formula  system  functional  remark  result
gaseous Ti(OEt)3  name: triethoxotitanium  ωB97M-V//ωB97X-D3(BJ)  -  cation relaxation energy (E_relaxed − E_neutral geometry) -0.37 eV
gaseous RuCp(CO)  name: carbonyl(cyclopentadienyl)ruthenium  ωB97M-V//ωB97X-D3(BJ)  -  cation relaxation energy (E_relaxed − E_neutral geometry) -0.25 eV; energy of the optimised anion relative to the vertically formed anion -0.21 eV
gaseous LiMe  name: methyllithium  ωB97M-V//ωB97X-D3(BJ)  -  cation relaxation energy (E_relaxed − E_neutral geometry) -0.67 eV
gaseous Zn(OMe)  name: methoxozinc  ωB97M-V//ωB97X-D3(BJ)  the ion is at best metastable  cation relaxation energy (E_relaxed − E_neutral geometry) -0.09 eV